PdNi2Sn4 (R-3m), neutral Sn vacancy (10-fold site), 28-atom cell by r²SCAN -> average displacement of first-nearest-neighbor atoms away from the defect site -0.053 Å, maximum change in position of a host atom 0.233 Å
Cd$_{3}$Zn$_{2}$Se$_{4}$Te (Cm), Va$_\text{Cd}^{×}$ center (site 3 of 3), 30-atom supercell by r²SCAN -> average displacement of first-nearest-neighbor atoms away from the defect site -0.348 Å, maximum change in position of a host atom 0.394 Å
Nb$_{2}$V$_{3}$Al (R-3m), Va$_\text{Nb}^{×}$ center, 24-atom supercell by r²SCAN -> average displacement of first-nearest-neighbor atoms away from the defect site 0.048 Å, maximum change in position of a host atom 0.095 Å
BaSr2Mn2Si4O14 (C2), neutral Mn vacancy (10-fold site), 46-atom cell by HSE (remark: doubtful: the result may have an error that comes from the set-up or the analysis) -> average displacement of first-nearest-neighbor atoms away from the defect site 0.189 Å
Ti$_{4}$CoPt$_{3}$Si$_{4}$ (Pm), Va$_\text{Ti}^{×}$ center (next to 1 Co, 5 Pt, 5 Si and 4 Ti), 24-atom supercell by r²SCAN -> average displacement of first-nearest-neighbor atoms away from the defect site -0.013 Å, maximum change in position of a host atom 0.109 Å
cadmium sulfide (CdS) (R3m), Va$_\text{S}^{×}$ center (site 4 of 4), 32-atom supercell by HSE -> average displacement of first-nearest-neighbor atoms away from the defect site -0.221 Å, maximum change in position of a host atom 0.652 Å
InGa5As3Sb3 (Pmm2), neutral Sb vacancy (site 1 of 3), 24-atom cell by GGA-PBEsol -> average displacement of first-nearest-neighbor atoms away from the defect site -0.465 Å, maximum change in position of a host atom 1.661 Å
Y3RuGa3Ge2 (P31m), neutral Y vacancy, 27-atom cell by r²SCAN -> average displacement of first-nearest-neighbor atoms away from the defect site -0.044 Å, maximum change in position of a host atom 0.108 Å
CdZn3STe3 (Pmm2), neutral S-on-Te antisite (next to 1 Cd and 3 Zn), 32-atom cell by r²SCAN -> average displacement of first-nearest-neighbor atoms away from the defect site -0.225 Å, maximum change in position of a host atom 0.251 Å
Ca2Cu4ZnGe3 (P-4m2), neutral Zn-on-Cu antisite (site 2 of 3), 30-atom cell by GGA-PBEsol -> average displacement of first-nearest-neighbor atoms away from the defect site 0.070 Å, maximum change in position of a host atom 0.072 Å
Rh$_{2}$InP (Pmmn), Va$_\text{Rh}^{×}$ center, 32-atom supercell by r²SCAN -> average displacement of first-nearest-neighbor atoms away from the defect site -0.047 Å, maximum change in position of a host atom 0.133 Å
La$_{2}$Rh$_{2}$Au (P4/mbm), Va$_\text{Au}^{×}$ center, 30-atom supercell by r²SCAN -> average displacement of first-nearest-neighbor atoms away from the defect site 0.302 Å, maximum change in position of a host atom 0.303 Å
Pd$_{4}$Te$_{5}$S$_{3}$ (P3m1), Va$_\text{Pd}^{×}$ center (site 4 of 4), 36-atom supercell by r2SCAN+rVV10 -> average displacement of first-nearest-neighbor atoms away from the defect site 0.272 Å, maximum change in position of a host atom 0.608 Å
RbCd$_{4}$P$_{2}$As (R-3m), Va$_\text{Rb}^{×}$ center, 32-atom supercell by r²SCAN -> average displacement of first-nearest-neighbor atoms away from the defect site -0.042 Å, maximum change in position of a host atom 0.116 Å
Mo$_{5}$Cr$_{4}$ (I4/mmm), Va$_\text{Mo}^{×}$ center (8-fold site), 27-atom supercell by r²SCAN -> average displacement of first-nearest-neighbor atoms away from the defect site -0.021 Å, maximum change in position of a host atom 0.026 Å
W$_{2}$MoSiC$_{4}$ (P3m1), Va$_\text{C}^{×}$ center (next to 3 Mo and 1 W), 32-atom supercell by r²SCAN -> average displacement of first-nearest-neighbor atoms away from the defect site -0.269 Å, maximum change in position of a host atom 0.301 Å
TaRuP (Pnma), Va$_\text{Ta}^{×}$ center, 24-atom supercell by r²SCAN -> average displacement of first-nearest-neighbor atoms away from the defect site -0.008 Å, maximum change in position of a host atom 0.091 Å
ZrGe2Si3N8 (Cc), neutral Si-on-Ge antisite (site 1 of 2), 28-atom cell by HSE -> average displacement of first-nearest-neighbor atoms away from the defect site -0.081 Å, maximum change in position of a host atom 0.096 Å
ZrRuFeSn (F-43m), Fe$_\text{Sn}^{×}$ center, 32-atom supercell by r²SCAN (remark: doubtful) -> average displacement of first-nearest-neighbor atoms away from the defect site -0.078 Å, maximum change in position of a host atom 0.079 Å
WMo$_{3}$S$_{4}$Se$_{4}$ (Pmm2), Mo$_\text{Se}^{×}$ center (next to 3 Mo), 24-atom supercell by r2SCAN+rVV10 -> average displacement of first-nearest-neighbor atoms away from the defect site -0.057 Å, maximum change in position of a host atom 0.131 Å
BaTi$_{4}$O$_{6}$ (P4/mmm), Va$_\text{Ti}^{×}$ center (5-fold site), 33-atom supercell by r²SCAN -> average displacement of first-nearest-neighbor atoms away from the defect site 0.190 Å, maximum change in position of a host atom 0.297 Å
LaAgIn$_{5}$ (P4/mmm), La$_\text{Ag}^{×}$ center, 28-atom supercell by r²SCAN -> average displacement of first-nearest-neighbor atoms away from the defect site 0.164 Å, maximum change in position of a host atom 0.164 Å
HfOsP (P31m), Va$_\text{Os}^{×}$ center, 27-atom supercell by r²SCAN -> average displacement of first-nearest-neighbor atoms away from the defect site -0.017 Å, maximum change in position of a host atom 0.251 Å
SrBiBS4 (P-1), neutral Sr vacancy, 28-atom cell by r²SCAN -> average displacement of first-nearest-neighbor atoms away from the defect site 0.010 Å, maximum change in position of a host atom 0.899 Å
In$_{3}$Se$_{2}$S (P3m1), Va$_\text{In}^{×}$ center (site 1 of 6), 36-atom supercell by r2SCAN+D3(BJ) -> average displacement of first-nearest-neighbor atoms away from the defect site 0.029 Å, maximum change in position of a host atom 1.139 Å
Au$_{12}$AgIn$_{3}$ (Amm2), Va$_\text{Au}^{×}$ center (site 2 of 6), 32-atom supercell by r²SCAN -> average displacement of first-nearest-neighbor atoms away from the defect site -0.062 Å, maximum change in position of a host atom 0.138 Å
Y$_{2}$MnSi$_{2}$ (C2/m), Va$_\text{Si}^{×}$ center (next to 3 Mn, 1 Si and 5 Y), 30-atom supercell by GGA-PBEsol -> average displacement of first-nearest-neighbor atoms away from the defect site 0.002 Å, maximum change in position of a host atom 0.102 Å
Zn3SSe2 (P3m1), neutral Zn vacancy (site 4 of 6), 36-atom cell by r²SCAN -> average displacement of first-nearest-neighbor atoms away from the defect site 0.013 Å, maximum change in position of a host atom 0.146 Å
In$_{3}$Ga$_{5}$Se$_{6}$S$_{2}$ (P3m1), S$_\text{Se}^{×}$ center (site 1 of 6), 48-atom supercell by r2SCAN+D3(BJ) -> average displacement of first-nearest-neighbor atoms away from the defect site -0.031 Å, maximum change in position of a host atom 0.033 Å
AgCu$_{9}$ (Pmmm), Va$_\text{Ag}^{×}$ center, 40-atom supercell by r²SCAN -> average displacement of first-nearest-neighbor atoms away from the defect site -0.054 Å, maximum change in position of a host atom 0.182 Å
Rh$_{14}$CuAl (P4/mmm), Cu$_\text{Rh}^{×}$ center (site 2 of 5), 32-atom supercell by r²SCAN -> average displacement of first-nearest-neighbor atoms away from the defect site -0.004 Å, maximum change in position of a host atom 0.017 Å
Pb8Se5Te3 (R-3m), neutral Te-on-Se antisite (site 3 of 3), 48-atom cell by HSE -> average displacement of first-nearest-neighbor atoms away from the defect site 0.104 Å, maximum change in position of a host atom 0.105 Å